DFT results

## monoclinic Cu2Ni5La4 in P2/m
DFT (r2SCAN) results
colour CIELAB (L*): 78
colour CIELAB (a*): 0.00
colour CIELAB (b*): 0.00
colour CIELAB (C*): 1

## orthorhombic Nb2ZrC3 in Immm
DFT (r2SCAN) results
electrons per atom (filled shells, Zr 4d): 2.8
electrons per atom (filled shells, Nb 4d): 3.8
electrons per atom (filled shells, C 2p): 3.3
band centre from the Fermi level (filled shells, C 2p): -4.03 eV

## monoclinic Al13In3S21 in Cm
DFT (r2SCAN) results
bulk over shear modulus: 1.42
longitudinal sound speed: 4.54 km/s
transverse sound speed: 2.73 km/s
mean sound speed: 3.02 km/s
Debye temperature: 315 K
minimum lattice thermal conductivity: 0.68 W/(m K)

## CuScSe2 in Pnma
r2SCAN shifted to the HSE06 gap results
refractive index at long wavelengths: 3.01
electronic permittivity: 9.05
refractive index at 589 nm: 3.74
birefringence at long wavelengths: 0.146
birefringence at 589 nm: 0.317
onset of direct absorption at 1 per μm: 2.13 eV

## CsTl2TeSe in P21/m
r2SCAN+rVV10 results
electrons per atom (filled shells, Cs 5p): 5.9
band centre from the Fermi level (filled shells, Cs 5p): -9.16 eV
electrons per atom (filled shells, Tl 6s): 1.7
band centre from the Fermi level (filled shells, Tl 6s): -5.47 eV
electrons per atom (filled shells, Tl 6p): 1.3
electrons per atom (filled shells, Te 5s): 1.8

## ordered chalcopyrite zinc tin phosphide
DFT (r2SCAN) results
electron density of states mass: 0.10 m_e
effective density of conduction states at 300 K: 8.4e+17 per cm³
distance to the next conduction band: 0.32 eV
hole mass: 0.41 m_e
hole density of states mass: 1.3 m_e
effective density of valence states at 300 K: 3.8e+19 per cm³

## tetragonal Al4Au3PtCa2 in P-4m2
DFT (r2SCAN) results
remark: metallic, and in good metals electrons carry most of the heat
bulk over shear modulus: 3.69
longitudinal sound speed: 3.91 km/s
transverse sound speed: 1.74 km/s
mean sound speed: 1.97 km/s
Debye temperature: 217 K
minimum lattice thermal conductivity: 0.56 W/(m K)

## HfSnAs2 in P-6m2
DFT (r2SCAN) results
states at the Fermi level: 0.17 per eV per atom

## tetragonal Ga4Ag8Y in I4/mmm
DFT (r2SCAN) results
calculated band gap: 0.0 eV

## ScNi5Al4 in P4/mmm
DFT (r2SCAN) results
bulk modulus: 160 GPa

## TlSn2VF8 in P-1
r2SCAN+U results
quadrupole coupling size (V): 9.18 MHz
highest NQR line (V): 1.96 MHz

## tetragonal RhNiCaAs2 in P4/nmm
DFT (r2SCAN) results
mean Bader basin volume (Ca): 12.9 Å³
mean Bader basin volume (Ni): 13.7 Å³
mean Bader basin volume (Rh): 18.6 Å³
mean Bader basin volume (As): 19.4 Å³

## monoclinic InAg3Sr2 in Cm
DFT (r2SCAN) results
plasma frequency: 3.29 eV
rms Fermi velocity: 4.16 ×10⁵ m/s
resistivity times mean free path: 21.1 ×10⁻¹⁶ Ω m²
lowest plasma frequency: 2.61 eV
highest plasma frequency: 4.18 eV
resistivity times mean free path along best axis: 15.0 ×10⁻¹⁶ Ω m²

## orthorhombic In4S3 in Pnnm
r2SCAN+rVV10 results
electron mass (along a): 0.22 m_e
electron mass (along b): 0.23 m_e
electron mass (along c): 0.24 m_e

## monoclinic Ca4Sb2O in P21/m
r2SCAN+rVV10 results
mean Bader charge (Ca): 1.42 e
mean Bader charge (Sb): -2.09 e
mean Bader charge (O): -1.48 e

## rhombohedral In2Ni3Mg2 in R3m
DFT (r2SCAN) results
wavelength (dip in reflectance): 450 nm
reflectance (dip in reflectance): 37 %

## tetragonal AgK3F4 in I4/mmm
DFT (r2SCAN) results
r2SCAN gap without the coupling: 2.92 eV

## monoclinic Cu7Ca3Si4 in C2/m
DFT (r2SCAN) results
colour CIELAB (L*): 78
colour CIELAB (a*): -2
colour CIELAB (b*): 3
colour CIELAB (C*): 3

## monoclinic GaCs3Se3 in P21/c
r2SCAN+rVV10 results
field gradient Vzz (Ga): 4.99 ×10²¹ V/m²
field gradient's asymmetry (Ga): 0.51
quadrupole coupling size (Ga): 20.6 MHz
highest NQR line (Ga): 10.7 MHz

## orthorhombic RbPSeS2 in Immm
r2SCAN+rVV10 results
volume: 28 Å³ per atom

## NaEuP4O12 in P21/c
DFT (r2SCAN) results
energy above hull: 0.0 meV/atom
cohesive energy: 5.38 eV/atom
density: 3.51 g/cm³

## tetragonal SnSc2Te in I41/amd
r2SCAN+rVV10 results
states at the Fermi level per eV per atom of its element (Sc 3d): 0.24
states at the Fermi level per eV per atom of its element (Sn 5s): 0.001
states at the Fermi level per eV per atom of its element (Sn 5p): 0.16
states at the Fermi level per eV per atom of its element (Te 5s): 0.001
states at the Fermi level per eV per atom of its element (Te 5p): 0.052

## tetragonal Ga5AgTe8 in P-42m
r2SCAN+rVV10 results
electron density of states mass: 0.34 m_e
effective density of conduction states at 300 K: 5.1e+18 per cm³
distance to the next conduction band: 0.00 eV
hole mass: 0.75 m_e
hole density of states mass: 3.0 m_e
effective density of valence states at 300 K: 1.3e+20 per cm³

## NbCoNiB2 in I-4m2
DFT (r2SCAN) results
interband ε2 (0.5 eV): 40
interband ε2 (0.75 eV): 44
interband ε2 (1 eV): 34
interband ε2 (1.25 eV): 26
interband ε2 (1.5 eV): 29
interband ε2 (2 eV): 23